DFT results

LiTbSe$_{2}$ (R$\bar{3}$m, #166), (10$\bar{1}$7) facet / r²SCAN / specific surface energy 0.43 J/m²
Li$_{2}$SrGeTe$_{4}$ (I$\bar{4}$2m, #121), gap: HSE06, wavelength: 589, thickness: 500 / r²SCAN / theoretical Kane parameter E$_{p}$ for the transition across the lowest direct bandgap 0.00 eV
BaRh$_{2}$ (Fd$\bar{3}$m, #227) / r²SCAN+rVV10 / maximum local moment m$_{max}$ 0.28 μB / μ$_{0M}$ 0.10 T / abs((N_↑ − N_↓)/(N_↑ + N_↓)) at E$_{F}$ 33 % / FM stabilisation energy against the most favourable competing order 9 meV per magnetic atom
CaBi$_{4}$O$_{9}$ (Cmc2$_{1}$, #36) / HSE06 / theoretical direct band gap 1.25 eV / ρ$_{calc}$ 8.32 g/cm3 / energy relative to competing phases 18 meV atom⁻¹
MgCdGe$_{2}$P$_{4}$ (I$\bar{4}$, #82) / r²SCAN / κ$_{L}$ along the highest-κ direction at 300 K (r2SCAN, BTE) 13.74 W/(m K)
SmScO3 (Pnma) / r²SCAN (remark: with a line 98% as strong at 216 cm⁻¹) / position of the strongest Raman peak between 120 and 400 cm⁻¹ 319 cm^-1
Sc(OH)3 (R-3), (02-21) surface / r²SCAN / specific surface energy 0.79 J/m²
AlSiTe (P$\bar{3}$m1, #164) / r²SCAN / shear modulus 17 GPa / modulus of elasticity in tension 41 GPa
cinnabar-type mercury selenide / Boltzmann transport with scattering in proportion to the density of states (r²SCAN's bands fitted to HSE06's, with spin-orbit coupling) / Seebeck coefficient at 600 K and a hole concentration of 10²¹ cm⁻³ with a scattering rate proportional to the density of states 78 μV K⁻¹
La$_{4}$Sb$_{2}$Te (I$\bar{4}$2d, #122) / r²SCAN+rVV10 / ρ$_{calc}$ 6.86 g/cm3 / energy relative to competing phases 36 meV atom⁻¹ / E$_{coh}$ per atom 4.99 eV per atom / electronic density of states at the Fermi level N(E$_{F}$) 0.97 per eV per atom
Y3MoO6 (Ia-3) / HSE06 / maximum local moment m$_{max}$ 1.79 μB / μ$_{0M}$ 0.00 T / FM stabilisation energy against the most favourable competing order -4 meV per magnetic atom
Tb$_{7}$Cu$_{3}$Te$_{12}$ (P1, #1) / r²SCAN (remark: 4f moments left out) / magnetization M 0.00 Bohr magnetons per atom